Calculated properties

## Cd7ZnS6Se2 [P3m1], neutral Se vacancy (next to 4 Cd), 48-atom cell
r2SCAN results
average outward breathing displacement of the defect's nearest neighbours: -0.534 Å
maximum host-atom displacement Δr_max: 0.541 Å

## Ta2Pd9Au [P4/mmm], neutral Pd vacancy (site 1 of 4), 24-atom cell
r2SCAN results
average outward breathing displacement of the defect's nearest neighbours: -0.010 Å
maximum host-atom displacement Δr_max: 0.024 Å

## Pd5HgSe [P4/mmm], neutral Hg vacancy, 28-atom cell
r2SCAN results
average outward breathing displacement of the defect's nearest neighbours: -0.051 Å
maximum host-atom displacement Δr_max: 0.058 Å

## In3GaTe2Se2 [R3m], neutral Te vacancy (site 1 of 2), 32-atom cell
r2SCAN+D3(BJ) results
average outward breathing displacement of the defect's nearest neighbours: -0.339 Å
maximum host-atom displacement Δr_max: 0.355 Å

## ZrPd14Sn [No. 123], neutral palladium vacancy (site 3 of 5), simulation box of 32 atoms
r2SCAN results
average outward breathing displacement of the defect's nearest neighbours: -0.025 Å
maximum host-atom displacement Δr_max: 0.034 Å

## Ba4Au5Ge3 [No. 8], neutral gold-on-germanium antisite defect (next to 2 Au and 1 Ge), simulation box of 36 atoms
r2SCAN results
average outward breathing displacement of the defect's nearest neighbours: 0.223 Å
maximum host-atom displacement Δr_max: 0.268 Å

## Sc4IrCu2Zn [No. 166], neutral zinc vacancy, simulation box of 32 atoms
r2SCAN results
average outward breathing displacement of the defect's nearest neighbours: 0.010 Å
maximum host-atom displacement Δr_max: 0.109 Å

## LaAg2Zn [No. 166], neutral zinc-on-lanthanum antisite defect, simulation box of 32 atoms
r2SCAN results
average outward breathing displacement of the defect's nearest neighbours: -0.013 Å
maximum host-atom displacement Δr_max: 0.423 Å

## Ba4BiP [No. 123], neutral barium vacancy, simulation box of 24 atoms
r2SCAN results
average outward breathing displacement of the defect's nearest neighbours: -0.149 Å
maximum host-atom displacement Δr_max: 0.549 Å

## WCr2PtN [P4/mmm], neutral Cr-on-W antisite, 40-atom cell
r2SCAN results
average outward breathing displacement of the defect's nearest neighbours: -0.049 Å
maximum host-atom displacement Δr_max: 0.064 Å

## TiIrGe [No. 190], neutral germanium-on-iridium antisite defect (10-fold site), simulation box of 36 atoms
r2SCAN results
average outward breathing displacement of the defect's nearest neighbours: 0.071 Å
maximum host-atom displacement Δr_max: 0.155 Å

## Cd4Hg3Se3Te4 [No. 8], neutral tellurium vacancy (site 3 of 4), simulation box of 42 atoms
r2SCAN results
average outward breathing displacement of the defect's nearest neighbours: -0.163 Å
maximum host-atom displacement Δr_max: 1.988 Å

## Pd4Ag [No. 166], neutral palladium vacancy (next to 3 Ag and 9 Pd), simulation box of 35 atoms
r2SCAN results
average outward breathing displacement of the defect's nearest neighbours: -0.036 Å
maximum host-atom displacement Δr_max: 0.057 Å

## Tl2CdGeSe4 [No. 121], neutral germanium-on-selenium antisite defect, simulation box of 32 atoms
r2SCAN results
average outward breathing displacement of the defect's nearest neighbours: -0.068 Å
maximum host-atom displacement Δr_max: 0.416 Å

## Ba2ScPbO6 [No. 225], neutral scandium-on-barium antisite defect, simulation box of 30 atoms
r2SCAN results
average outward breathing displacement of the defect's nearest neighbours: -0.087 Å
maximum host-atom displacement Δr_max: 0.951 Å

## USAs [P4/nmm], neutral As-on-S antisite, 24-atom cell
PBEsol results
average outward breathing displacement of the defect's nearest neighbours: 0.040 Å
maximum host-atom displacement Δr_max: 0.042 Å